DFT results

- bilayer of BiTeCl (Te-Bi-Cl from the bottom) in AbC AbC stacking, stacking written from the bottom layer up, anion sites capitalized: r²SCAN+rVV10 (remark: not checked against measurements) valence band maximum with respect to the top-side vacuum level, at 0.28 of the Γ→K distance -7.101 eV, VBM weight on layer 1 from the bottom 4 %, VBM weight on layer 2 from the bottom 96 %, vacuum-aligned CBM at the Gamma point (top-side vacuum reference) -5.903 eV, CBM weight on layer 1 from the bottom 94 %, CBM weight on layer 2 from the bottom 6 %